At the optB88-vdW//rev-vdW-DF2 level, Al(CH3CH(CH2)CH3)3 adsorbed on Al-terminated γ-TiAl(110) (remark: the same calculation in rev-vdW-DF2 missed its lab check on binding energies; some starts fell apart, so it may be short-lived) shows a harmonic free energy of adsorption at 10 Pa (200 °C) of 0.37 eV, a harmonic free energy of adsorption at 10 Pa (300 °C) of 0.69 eV and a harmonic free energy of adsorption at 10 Pa (400 °C) of 1.00 eV. At the r2SCAN+rVV10//rev-vdW-DF2 level, SiO adsorbed on Mo(321) (remark: the same calculation in rev-vdW-DF2 missed its lab check on binding energies) shows a harmonic free energy of adsorption at 10 Pa (200 °C) of -3.85 eV, a harmonic free energy of adsorption at 10 Pa (300 °C) of -3.60 eV and a harmonic free energy of adsorption at 10 Pa (400 °C) of -3.35 eV. According to optB88-vdW//rev-vdW-DF2, I(ads) as an atomic adsorbate on Al-terminated RuAl(100) (remark: the same calculation in rev-vdW-DF2 missed its lab check on binding energies) has a harmonic free energy of adsorption at 10 Pa (200 °C) of -2.17 eV, a harmonic free energy of adsorption at 10 Pa (300 °C) of -1.97 eV and a harmonic free energy of adsorption at 10 Pa (400 °C) of -1.77 eV. According to rev-vdW-DF2, Hf/N-terminated HfN(100) with adsorbed CH<sub>3</sub>CHCH<sub>2</sub> (remark: this method missed its lab check on binding energies; the program warned about an electronic state) has a harmonic free energy of adsorption at 10 Pa (200 °C) of 0.30 eV, a harmonic free energy of adsorption at 10 Pa (300 °C) of 0.57 eV and a harmonic free energy of adsorption at 10 Pa (400 °C) of 0.83 eV. At the rev-vdW-DF2 level, Ir(EtCp)(chd) adsorbed on Ir(111) (chd: 1,3-cyclohexadiene) (remark: this method missed its lab check on binding energies) shows a harmonic free energy of adsorption at 10 Pa (200 °C) of 0.13 eV, a harmonic free energy of adsorption at 10 Pa (300 °C) of 0.43 eV and a harmonic free energy of adsorption at 10 Pa (400 °C) of 0.73 eV. According to rev-vdW-DF2, CH2CCCCH2 adsorbed on Sc/Si-terminated ScSi(010) (axes c < a < b) (remark: this method missed its lab check on binding energies) has a harmonic free energy of adsorption at 10 Pa (200 °C) of -2.04 eV, a harmonic free energy of adsorption at 10 Pa (300 °C) of -1.76 eV and a harmonic free energy of adsorption at 10 Pa (400 °C) of -1.48 eV. At the RPBE//rev-vdW-DF2 level, CH<sub>2</sub>CNH on Ni-terminated δ-Ni<sub>2</sub>Si(100), axes b < a < c (remark: the same calculation in rev-vdW-DF2 missed its lab check on binding energies) shows a harmonic free energy of adsorption at 10 Pa (200 °C) of 0.16 eV, a harmonic free energy of adsorption at 10 Pa (300 °C) of 0.43 eV and a harmonic free energy of adsorption at 10 Pa (400 °C) of 0.71 eV. According to r2SCAN+rVV10//rev-vdW-DF2, AlH2F adsorbed on Al/Rh-terminated RhAl(110) (remark: the same calculation in rev-vdW-DF2 missed its lab check on binding energies) has a harmonic free energy of adsorption at 10 Pa (200 °C) of -2.42 eV, a harmonic free energy of adsorption at 10 Pa (300 °C) of -2.19 eV and a harmonic free energy of adsorption at 10 Pa (400 °C) of -1.96 eV. At the rev-vdW-DF2 level, AlH2(iPr-amd) adsorbed on Al/Co-terminated CoAl(110) (iPr-amd: N,N'-diisopropylacetamidinate) (remark: this method missed its lab check on binding energies) shows a harmonic free energy of adsorption at 10 Pa (200 °C) of -2.50 eV, a harmonic free energy of adsorption at 10 Pa (300 °C) of -2.21 eV and a harmonic free energy of adsorption at 10 Pa (400 °C) of -1.92 eV. According to r2SCAN+rVV10//rev-vdW-DF2, CO2 adsorbed on Si-terminated ZrSi2(021) (axes c < a < b) (remark: the same calculation in rev-vdW-DF2 missed its lab check on binding energies) has a harmonic free energy of adsorption at 10 Pa (200 °C) of 0.40 eV, a harmonic free energy of adsorption at 10 Pa (300 °C) of 0.65 eV and a harmonic free energy of adsorption at 10 Pa (400 °C) of 0.90 eV. At the optB88-vdW//rev-vdW-DF2 level, SiH<sub>3</sub>I on Ru/Si-terminated RuSi(110) (CsCl prototype) (remark: the same calculation in rev-vdW-DF2 missed its lab check on binding energies; a pose with a barely broken bond is lower; some starts fell apart, so it may be short-lived) shows a harmonic free energy of adsorption at 10 Pa (200 °C) of -0.35 eV, a harmonic free energy of adsorption at 10 Pa (300 °C) of -0.09 eV and a harmonic free energy of adsorption at 10 Pa (400 °C) of 0.16 eV. At the optB88-vdW//rev-vdW-DF2 level, SiH<sub>2</sub>Cl<sub>2</sub>/IrSi(011), Si-terminated, axes b < a < c (remark: the same calculation in rev-vdW-DF2 missed its lab check on binding energies; some starts fell apart, so it may be short-lived) shows a harmonic free energy of adsorption at 10 Pa (200 °C) of 0.68 eV, a harmonic free energy of adsorption at 10 Pa (300 °C) of 0.92 eV and a harmonic free energy of adsorption at 10 Pa (400 °C) of 1.15 eV. According to r2SCAN+rVV10//rev-vdW-DF2, cyclo[C(CH2CH3)CH2CH2CH2CH] adsorbed on Al/Ir-terminated IrAl(110) (remark: the same calculation in rev-vdW-DF2 missed its lab check on binding energies) has a harmonic free energy of adsorption at 10 Pa (200 °C) of -0.09 eV, a harmonic free energy of adsorption at 10 Pa (300 °C) of 0.20 eV and a harmonic free energy of adsorption at 10 Pa (400 °C) of 0.48 eV. According to optB88-vdW//rev-vdW-DF2, CH2NH adsorbed on Si-terminated C49-TiSi2(021) (axes a < c < b) (remark: the same calculation in rev-vdW-DF2 missed its lab check on binding energies; the surface itself rearranges) has a harmonic free energy of adsorption at 10 Pa (200 °C) of -0.55 eV, a harmonic free energy of adsorption at 10 Pa (300 °C) of -0.27 eV and a harmonic free energy of adsorption at 10 Pa (400 °C) of 0.00 eV. According to optB88-vdW//rev-vdW-DF2, SiH<sub>3</sub>N(CH<sub>3</sub>)<sub>2</sub> on Si-terminated CoSi<sub>2</sub>(111) (remark: the same calculation in rev-vdW-DF2 missed its lab check on binding energies) has a harmonic free energy of adsorption at 10 Pa (200 °C) of 0.38 eV, a harmonic free energy of adsorption at 10 Pa (300 °C) of 0.66 eV and a harmonic free energy of adsorption at 10 Pa (400 °C) of 0.94 eV. At the RPBE//rev-vdW-DF2 level, atomic F adsorbed on Ni/Si-terminated NiSi(111) (remark: the same calculation in rev-vdW-DF2 missed its lab check on binding energies) shows a harmonic free energy of adsorption at 10 Pa (200 °C) of -4.19 eV, a harmonic free energy of adsorption at 10 Pa (300 °C) of -3.98 eV and a harmonic free energy of adsorption at 10 Pa (400 °C) of -3.78 eV. According to rev-vdW-DF2, Ni(CH2CHCH2)Cp adsorbed on Si-terminated NiSi2(111) (remark: this method missed its lab check on binding energies) has a harmonic free energy of adsorption at 10 Pa (200 °C) of -0.30 eV, a harmonic free energy of adsorption at 10 Pa (300 °C) of -0.01 eV and a harmonic free energy of adsorption at 10 Pa (400 °C) of 0.27 eV. At the r2SCAN+rVV10//rev-vdW-DF2 level, NO adsorbed on Ru(0001) (remark: the same calculation in rev-vdW-DF2 missed its lab check on binding energies) shows a harmonic free energy of adsorption at 10 Pa (200 °C) of -1.67 eV, a harmonic free energy of adsorption at 10 Pa (300 °C) of -1.42 eV and a harmonic free energy of adsorption at 10 Pa (400 °C) of -1.18 eV. At the RPBE//rev-vdW-DF2 level, MoF<sub>6</sub>* on Si-terminated t-MoSi<sub>2</sub>(112) (remark: the same calculation in rev-vdW-DF2 missed its lab check on binding energies) shows a harmonic free energy of adsorption at 10 Pa (200 °C) of -0.81 eV, a harmonic free energy of adsorption at 10 Pa (300 °C) of -0.60 eV and a harmonic free energy of adsorption at 10 Pa (400 °C) of -0.38 eV. At the rev-vdW-DF2 level, W(110) with adsorbed SiHF<sub>3</sub> (remark: this method missed its lab check on binding energies; some starts fell apart, so it may be short-lived) shows a harmonic free energy of adsorption at 10 Pa (200 °C) of 0.88 eV, a harmonic free energy of adsorption at 10 Pa (300 °C) of 1.10 eV and a harmonic free energy of adsorption at 10 Pa (400 °C) of 1.31 eV. At the optB88-vdW//rev-vdW-DF2 level, Co/Si-terminated CoSi(100) with adsorbed SiCl<sub>3</sub>CH<sub>3</sub> (remark: the same calculation in rev-vdW-DF2 missed its lab check on binding energies; an adsorbed state has a lower form, perhaps behind a barrier) shows a harmonic free energy of adsorption at 10 Pa (200 °C) of 0.48 eV, a harmonic free energy of adsorption at 10 Pa (300 °C) of 0.73 eV and a harmonic free energy of adsorption at 10 Pa (400 °C) of 0.97 eV. At the r2SCAN+rVV10//rev-vdW-DF2 level, iPr-dad adsorbed on Al/Ni-terminated NiAl(110) (iPr-dad: 1,4-diisopropyl-1,4-diazabutadiene) (remark: the same calculation in rev-vdW-DF2 missed its lab check on binding energies) shows a harmonic free energy of adsorption at 10 Pa (200 °C) of -0.91 eV, a harmonic free energy of adsorption at 10 Pa (300 °C) of -0.59 eV and a harmonic free energy of adsorption at 10 Pa (400 °C) of -0.29 eV. At the r2SCAN+rVV10//rev-vdW-DF2 level, N(CH<sub>3</sub>)<sub>3</sub> on Al-terminated Al<sub>3</sub>Ti(110) (remark: the same calculation in rev-vdW-DF2 missed its lab check on binding energies) shows a harmonic free energy of adsorption at 10 Pa (200 °C) of 0.15 eV, a harmonic free energy of adsorption at 10 Pa (300 °C) of 0.40 eV and a harmonic free energy of adsorption at 10 Pa (400 °C) of 0.65 eV. At the RPBE//rev-vdW-DF2 level, atomic I adsorbed on Si-terminated TiSi(210) (axes b < c < a) (remark: the same calculation in rev-vdW-DF2 missed its lab check on binding energies) shows a harmonic free energy of adsorption at 10 Pa (200 °C) of -1.11 eV, a harmonic free energy of adsorption at 10 Pa (300 °C) of -0.91 eV and a harmonic free energy of adsorption at 10 Pa (400 °C) of -0.71 eV. According to rev-vdW-DF2, BHI2 adsorbed on the Cu(111) surface (remark: this method missed its lab check on binding energies; some starts fell apart, so it may be short-lived) has a harmonic free energy of adsorption at 10 Pa (200 °C) of 0.62 eV, a harmonic free energy of adsorption at 10 Pa (300 °C) of 0.87 eV and a harmonic free energy of adsorption at 10 Pa (400 °C) of 1.11 eV. According to optB88-vdW//rev-vdW-DF2, MoI<sub>3</sub> on Mo/N-terminated β-Mo<sub>2</sub>N(001) (remark: the same calculation in rev-vdW-DF2 missed its lab check on binding energies; some starts fell apart, so it may be short-lived) has a harmonic free energy of adsorption at 10 Pa (200 °C) of -4.18 eV, a harmonic free energy of adsorption at 10 Pa (300 °C) of -3.89 eV and a harmonic free energy of adsorption at 10 Pa (400 °C) of -3.61 eV. At the r2SCAN+rVV10//rev-vdW-DF2 level, CH<sub>3</sub>CCH/RhSi(011) (MnP-type, Si-terminated, axes b < a < c) (remark: the same calculation in rev-vdW-DF2 missed its lab check on binding energies) shows a harmonic free energy of adsorption at 10 Pa (200 °C) of -0.93 eV, a harmonic free energy of adsorption at 10 Pa (300 °C) of -0.65 eV and a harmonic free energy of adsorption at 10 Pa (400 °C) of -0.38 eV. According to optB88-vdW//rev-vdW-DF2, TaCl5 adsorbed on Al-terminated Al3Ta(110) (remark: the same calculation in rev-vdW-DF2 missed its lab check on binding energies) has a harmonic free energy of adsorption at 10 Pa (200 °C) of -0.96 eV, a harmonic free energy of adsorption at 10 Pa (300 °C) of -0.69 eV and a harmonic free energy of adsorption at 10 Pa (400 °C) of -0.42 eV. At the RPBE//rev-vdW-DF2 level, CpH adsorbed on Rh(111) (remark: the same calculation in rev-vdW-DF2 missed its lab check on binding energies) shows a harmonic free energy of adsorption at 10 Pa (200 °C) of 0.55 eV, a harmonic free energy of adsorption at 10 Pa (300 °C) of 0.83 eV and a harmonic free energy of adsorption at 10 Pa (400 °C) of 1.11 eV. According to rev-vdW-DF2, CH2CHCHCH2 adsorbed on N/Ti-terminated TiN(100) (remark: this method missed its lab check on binding energies) has a harmonic free energy of adsorption at 10 Pa (200 °C) of 0.22 eV, a harmonic free energy of adsorption at 10 Pa (300 °C) of 0.50 eV and a harmonic free energy of adsorption at 10 Pa (400 °C) of 0.77 eV. According to optB88-vdW//rev-vdW-DF2, SiH2Cl2 adsorbed on Si/Ti-terminated Ti5Si3(0001) (remark: the same calculation in rev-vdW-DF2 missed its lab check on binding energies; the program warned about an electronic state; some starts fell apart, so it may be short-lived) has a harmonic free energy of adsorption at 10 Pa (200 °C) of -1.30 eV, a harmonic free energy of adsorption at 10 Pa (300 °C) of -1.03 eV and a harmonic free energy of adsorption at 10 Pa (400 °C) of -0.77 eV. According to r2SCAN+rVV10//rev-vdW-DF2, adsorbed cyclo[CH<sub>2</sub>CH<sub>2</sub>CH<sub>2</sub>CHCH] on the Si-terminated NbSi<sub>2</sub>(10-12) surface (remark: the same calculation in rev-vdW-DF2 missed its lab check on binding energies) has a harmonic free energy of adsorption at 10 Pa (200 °C) of 0.08 eV, a harmonic free energy of adsorption at 10 Pa (300 °C) of 0.36 eV and a harmonic free energy of adsorption at 10 Pa (400 °C) of 0.63 eV.